When a Si_Ga-Li_Zn pair in indium gallium zinc oxide (InGaZnO4) in P2/m, no. 10 (ordered-cation model, ground-state structure for each q) is calculated with HSE06 (remark: not checked against measurements), the change in formation energy at a hydrostatic volume change of -1.5% (charge 0) is -82 meV, the change in formation energy at a hydrostatic volume change of +1.5% (charge 0) is 65 meV, the change in formation energy at -2% biaxial strain in the (001) plane (charge 0) is -243 meV, the change in formation energy at +2% biaxial strain in the (001) plane (charge 0) is 174 meV, the change in formation energy at -1% strain under uniaxial stress along [100] (charge 0) is -14 meV and the change in formation energy at +1% strain under uniaxial stress along [100] (charge 0) is 10 meV.

We ran LAK on r2SCAN geometries on an O atom (bonded to 2 In and 2 Zn; 2.72 Å from the defect) at an O vacancy (charge 0; the missing O was bonded to 2 In, 1 Ga and 1 Zn; nearest metals Ga at 1.7 Å, In at 2.0 Å, In at 2.2 Å, Zn at 2.2 Å and Zn at 3.1 Å) in In-Ga-Zn oxide (amorphous, 2:1:1 metal atomic ratio) (remark: such values missed their lab check; a learned potential made the glass; it may ionize in a larger cell) and found that its quadrupole coupling C_Q of ¹⁷O is -1.59 MHz.

We ran ωB97M-V/SMD//B3LYP-D4 on the aqueous oxidation of the Ge-H bond of Ge(GeH3)F2-H (a cluster model of germanium) by HO2⁻ (3 further explicit waters, etchant at 1 mol/L, multistep oxidation) (remark: this method missed its lab check) and found that its Gibbs energy of the reactant complex relative to the separated reactants (25 °C) is 18.6 kJ/mol, its Gibbs energy of the intermediate relative to the separated reactants (adduct, 25 °C) is -29.3 kJ/mol and its Gibbs energy of the product complex relative to the separated reactants (25 °C) is -429.0 kJ/mol.

When rutile TiO2 with 1 Sn for Ti in 8 formula units ((110) film clamped to the lattice of SnO2, space group Cm, the ideal rutile cell's axes a ≤ b, single domain at 0 K and fixed strain) is calculated with LDA (remark: the same calculation in r2SCAN+rVV10 missed its lab check; the cell is polar, so this may be a frozen ferroelectric's response; undoped rutile TiO2 comes out much too soft), the permittivity between fields of ±1 MV/cm (normal to the film) is 71.6, the polarization induced by 1 MV/cm (normal to the film) is 6.25 μC/cm² and the energy density stored at 1 MV/cm (normal to the film) is 2.97 J/cm³.

When the gas-phase ion-pair formation e⁻ + InMeI2 → InMeI⁺ + I⁻ + e⁻ is calculated with B2GP-PLYP-D3(BJ)//ωB97X-D3(BJ) (remark: not checked against measurements), the thermochemical threshold energy at 0 K is 6.56 eV.

We ran transition-state theory on rev-vdW-DF2//r2SCAN+rVV10 on the reaction GeH4(g) → GeH3* + H* (dissociative adsorption; GeH3 goes to the P atom and H to the Si atom) at the two atoms of one dimer (bare Si and bare P) on clean Si(001)-2×1 (2.36 nm² cell) (remark: r2SCAN+rVV10 missed its lab check on barriers) and found that its log10 of the rate of crossing the barrier in s⁻¹ (from the gas at 1 Torr, per free site, 400 °C) is 1.6, its log10 of the rate of crossing the barrier in s⁻¹ (from the gas at 1 Torr, per free site, 600 °C) is 2.0, its log10 of the rate of crossing the barrier in s⁻¹ (from the gas at 1 Torr, per free site, 800 °C) is 2.3, its log10 of the rate of crossing the barrier in s⁻¹ (from the gas at 1 Torr, per free site, 1000 °C) is 2.5 and its log10 of the rate constant of crossing the barrier in s⁻¹ (from the adsorbed state, 400 °C) is 10.0.

We ran r2SCAN+rVV10 on a free-standing (10-10) film of 6 cation layers cut from wurtzite (P63mc) ZnO (2×1 cell, with 2 HF taken up on each face per 34 Å² cell) (remark: not checked against measurements) and found that its surface energy (mean of both faces, relative to the crystal and free HF at 0 K) is -0.23 J/m², its energy relative to the bulk wurtzite (P63mc) phase and free HF at 0 K is -40.2 meV per cation and its energy change from the bare film (per HF taken up, negative if favorable) is -1.597 eV.

When NH2 adsorbed on H-terminated Si(110), with one H on each top Si atom (coverage 0.80 per nm², reacted: NH3 (with H from the surface, on Si)) is calculated with r2SCAN+rVV10 (remark: not checked against measurements; electrons probably enter the slab's conduction band, so it's sensitive to the cell and method; other products may be lower), the reactive adsorption energy from the gas (negative if exothermic) is -1.66 eV.

We ran LAK with a full core hole on r2SCAN geometries on an O atom (of a hydroxyl; neighbours Ga at 1.99 Å (which has 4 O), Zn at 2.03 Å (4 O), Zn at 2.15 Å (4 O); H at 0.969 Å; 0.97 Å from the defect) at interstitial H (charge +1; as a hydroxyl; nearest metals Ga at 2.4 Å, Zn at 2.4 Å, Zn at 2.6 Å, Ga at 3.2 Å and Zn at 3.4 Å) in In-Ga-Zn oxide (amorphous, 1:3:6 metal atomic ratio) (convolved with a 1 eV broadening function, energies calibrated on the observed peak of ZnO) (remark: such values missed their lab check; a learned potential made the glass) and found that its onset of the O K-edge absorption (where the cross-section reaches 0.25 Mb) is 533.54 eV, its centroid of the O K-edge absorption (over 528 to 548 eV) is 539.35 eV, its peak energy of the O K-edge absorption (1st of 4 peaks) is 535.5 eV, its peak energy of the O K-edge absorption (2nd of 4 peaks) is 537.3 eV, its peak energy of the O K-edge absorption (3rd of 4 peaks) is 539.4 eV and its peak energy of the O K-edge absorption (4th of 4 peaks) is 544.0 eV.

We ran harmonic transition-state theory on RPBE//rev-vdW-DF2 on the surface step BHOC(CF3)(CHC(CF3)(O))* → BOC(CF3)(CHC(CF3)(O))* + H* on the Rh(211) surface and found that its log10 of the forward rate constant in s⁻¹ (200 °C) is 12.2, its log10 of the forward rate constant in s⁻¹ (300 °C) is 12.4, its log10 of the forward rate constant in s⁻¹ (400 °C) is 12.5 and its log10 of the backward rate constant in s⁻¹ (300 °C, per site at unit coverages) is 7.7.

We ran r2SCAN+rVV10//rev-vdW-DF2 on the CHCHC/Mo(110) adsorption system (remark: the same calculation in rev-vdW-DF2 missed its lab check) and found that its formation energy (against CH4(g) and H2(g)) is 2.37 eV.

We ran PBE0-D3(BJ)/SMD//B3LYP-D4 with no outer waters on the aqueous conversion of [La(C2H6O7P2)(H2O)6]⁺ (square antiprismatic, singlet, ligand bound by 2 phosphoryl O, protonated at alcohol O and phosphoryl O ×2) to [La(C2H6O7P2)(H2O)6]⁺ (dodecahedral, singlet, ligand bound by 2 phosphoryl O, protonated at alcohol O and phosphoryl O ×2) (ligand, in any protonation state: 1-hydroxyethane-1,1-diphosphonate) (remark: not checked against measurements) and found that its standard Gibbs energy change at 25 °C is 0.1 kJ/mol.

We ran PBEsol on rescaled r2SCAN geometries on a free-standing 3.1 nm thick (111) film of Au in Fm-3m (13 atomic layers, 300 K, current along [1-21]) (remark: not checked against measurements) and found that its ballistic conductance per width (Fermi level shifted by -0.2 eV) is 32.8 G₀/nm, its ballistic conductance per width (Fermi level shifted by -0.1 eV) is 33.2 G₀/nm, its ballistic conductance per width (Fermi level shifted by +0.1 eV) is 33.9 G₀/nm and its ballistic conductance per width (Fermi level shifted by +0.2 eV) is 34.2 G₀/nm.

We ran r²SCAN on nonpolar layered hexagonal AlN in which the layers are held flat and yttrium substitutes for 16.7% of the cations by filling neighboring basal layers in sequence (relaxed lattice, Al40Y8N48 simulation cell) (remark: not checked against measurements) and found that its lattice constant a is 3.454 Å and its lattice constant c is 4.290 Å.

When the vapor-phase elimination of atomic O from ZrOBr2 to give ZrBr2 is calculated with B2GP-PLYP-D3(BJ)//ωB97X-D3(BJ) (remark: not checked against measurements), the bond dissociation energy at 0 K is 7.72 eV.

We ran transition-state theory on r2SCAN+rVV10 on the reaction HCOOH → O2CH* + H* (by O-H scission) on amorphous Al2O3 with 7.2 OH per 100 Å² of surface (1.11 nm² periodic slab, gas held at 10 Pa) (remark: this method missed its lab check on sticking probabilities; includes a surface proton's move; one patch of a glass that a learned potential made; the product can fall back, so it assumes a further step that takes 1 s; the slab has a lower form; with estimated vibrations) and found that its log10 of the net rate per site in s⁻¹, ignoring competing reactions (150 °C) is 1.1, its log10 of the net rate per site in s⁻¹, ignoring competing reactions (250 °C) is -0.2, its log10 of the net rate per site in s⁻¹, ignoring competing reactions (350 °C) is -2.3 and its log10 of the net rate per site in s⁻¹, ignoring competing reactions (450 °C) is -3.8.

When the Ru monomer on Cu(100) with a quarter of the first-layer atoms replaced by Al is calculated with r2SCAN+rVV10 (remark: the added element's arrangement is assumed), the energy change on exchange with a surface atom is -0.500 eV.

We ran rev-vdW-DF2//r2SCAN+rVV10 on adsorbed N2H4 on clean anatase-TiO2(101) (adsorbed without dissociation, 0.86/nm²) and found that its adsorption energy (negative if bound) is -1.30 eV.

When the reaction CH3CH2OH* + Cl* → CH3CH2O* + HCl* on Ru(0001) is calculated with rev-vdW-DF2 (remark: not checked against measurements), the reaction energy (each species adsorbed separately) is 1.26 eV.

We ran HSE06-D3(BJ)//r2SCAN+rVV10 on the reaction O-H* + MoCl5 → O-MoCl4* + HCl at a full inhibitor layer of phenylphosphonic acid (bound by PhPO3H2 + OH* → PC6H6O3* + H2O; 3.4 per nm²), less one molecule per cell, on amorphous SiO2 with 4.1 OH per nm² (1.45 nm² cell) (remark: not checked against measurements; one patch of a glass that a learned potential made; the slab has a lower form) and found that its reaction energy (from the separated reactants to the separated products) is -0.05 eV.

We ran vdW-DF2 on NbCl5 adsorbed on bare NiAl(110) (coverage 1.08 per nm², intact) and found that its shortest bond from adsorbate Nb to surface Ni is 2.56 Å.

We ran r2SCAN+rVV10 on a surface Ni atom (bonded to 4 Si, and to Cl of the adsorbate; 0.1 Å above the adsorbate-free surface's top heavy atom; one of 2 alike) beside intact adsorbed MoCl5 on clean NiSi(010) surface (indexed in Pnma with b as the shortest axis) (adsorbed at an areal density of 0.89/nm²) (remark: the thin slab distorts; the surface is metastable, as it has a lower form; partly dissociated, with a bond stretched by over 18%; at best metastable, as a reacted form is lower) and found that its shortest bond length Ni-Si is 2.24 Å, its longest bond length Ni-Si is 2.39 Å and its bond length Ni-Cl (to the adsorbate) is 2.38 Å.

When Be-substituted wurtzite ZnO (4.17% cation-site substitution) (zero pressure, one Zn46Be2O48 SQS) is calculated with HSE06 (remark: not checked against measurements), the electromechanical coupling kt² is 6.7 %.

We ran r²SCAN on a Zn atom (bonded to 4 O; 3.99 Å from the defect) at an O vacancy holding one H (charge -1; as H on metal; the missing O was bonded to 3 In; nearest metals In at 1.9 Å, In at 2.0 Å, In at 2.4 Å, In at 2.7 Å and Zn at 4.0 Å) in amorphous oxide of In and Zn in the atomic ratio 5:1 (remark: such values missed their lab check; a learned potential made the glass; the structure isn't a minimum in HSE06; it may ionize in a larger cell; metals trap two of the electrons, and in HSE06 such forms are almost never as stable as charge +1) and found that its quadrupole coupling C_Q of ⁶⁷Zn is -18.6 MHz and its field-gradient asymmetry η is 0.47.

When a surface Ta atom (bonded to 5 N, and to F and C of the adsorbate; 0.1 Å below the adsorbate-free surface's top heavy atom) beside reacted hexafluorobutadiene (split into C4F2 (on N and Ta) and 4 × F (on Ta)) on clean (100) facet of the cubic polymorph of TaN (distorted structure) (adsorbed at an areal density of 0.65/nm²) is calculated with r2SCAN on r2SCAN+rVV10 geometries (remark: the thin slab distorts; the surface is metastable, as it has a lower form; other products may be lower), the Bader charge of Ta (ground state) is 2.45 e and the Bader charge of Ta (with the core hole, counting its charge) is 1.98 e.

We ran transition-state theory on ωB97M(2)//PBE0-D3(BJ) on the gas-phase reaction ZnH(hmds) → Zn + SiMe3(NHSiMe3) (hmds: bis(trimethylsilyl)amido) (remark: not checked against measurements) and found that its log10 of the high-pressure rate constant in s⁻¹ (200 °C) is -19.5, its log10 of the high-pressure rate constant in s⁻¹ (300 °C) is -13.7 and its log10 of the high-pressure rate constant in s⁻¹ (400 °C) is -9.6.

When the ligand transfer F* + SiCl4 → Cl* + SiFCl3, which hands Cl to a top Sn atom (originally bonded to 6 F) on SnF4(001) slab (lateral cell area of 1.65 nm²) is calculated with RPBE//r2SCAN+rVV10 (remark: r2SCAN+rVV10 missed its lab check on barriers), the activation barrier (from the adsorbed state) is 1.32 eV, the transition-state energy (relative to the separated reactants) is 1.74 eV, the reverse barrier (from the adsorbed products) is 2.12 eV and the overall barrier (largest rise from any state to a later one, desorption included) is 1.74 eV.

We ran r2SCAN-D4/SMD//B3LYP-D4 on the process HF + Si(GeH3)3(OSiH3) → SiF(GeH3)2(OSiH3) + GeH4 in the aqueous phase (1 M in pure H2O, no dissociation, no explicit solvent waters) (remark: checked against only a few measurements; the continuum hydrates HF too weakly) and found that its Gibbs energy of reaction at 25 °C is -115.8 kJ/mol.

We ran r2SCAN+rVV10 on a polar o-phase (Pca21) Hf0.5Zr0.5O2 (110) film with 10 layers of metal ions and vacuum on both sides (spontaneous polarization along c, Hf/Zr/Hf/Zr plane sequence, bare slab) (remark: not checked against measurements) and found that its mean bond length of O bound to 2 cations (at the surface) is 2.00 Å, its mean Bader charge of O bound to 2 cations (at the surface) is -1.26 e, its mean bond length of O bound to 3 cations (at the surface) is 2.11 Å and its mean Bader charge of O bound to 3 cations (at the surface) is -1.31 e.

When the first reaction intermediate formed when HF breaks the Y-O bond of YF2(H2O)-OY(OH)2(H2O) (a model cluster for Y2O3) in water (3 further explicit waters, etchant at 1 mol/L, a path on which the metal first binds the new group; at this point: with the bond whole and a new group other than water on the metal) is calculated with B3LYP-D4/C-PCM, the Y-O distance (bond to the leaving group) is 2.242 Å.

When H_i near the Al2O3/GaN(0001) interface (0.8 Å into the GaN from interface 2, the N face, (000-1), of GaN against Al2O3, bonded to 1 N at charge +1, bonded to 3 Al at charge -1, Fermi level at the VBM of GaN, against H2 molecules) is calculated with HSE06 (remark: one site in one model; its depth differs with its charge; not checked against measurements), the formation energy (charge -1) is 3.88 eV.

When SnPd in Pnma, no. 62 (relaxed using the r2SCAN functional, b the shortest axis and c the longest) is calculated with r2SCAN + SOC + Boltzmann transport with a constant mean free path (remark: the same calculation in r2SCAN missed its lab check; a component's sign depends on the scattering that is assumed), the ordinary weak-field Hall coefficient at 295 K (negative if electron-like) (field along a) is 0.288 ×10⁻¹⁰ m³/C, the ordinary weak-field Hall coefficient at 295 K (negative if electron-like) (field along b) is -4.83 ×10⁻¹⁰ m³/C, the ordinary weak-field Hall coefficient at 295 K (negative if electron-like) (field along c) is -0.091 ×10⁻¹⁰ m³/C and the ordinary weak-field Hall coefficient at 295 K (negative if electron-like) (averaged over directions) is -1.54 ×10⁻¹⁰ m³/C.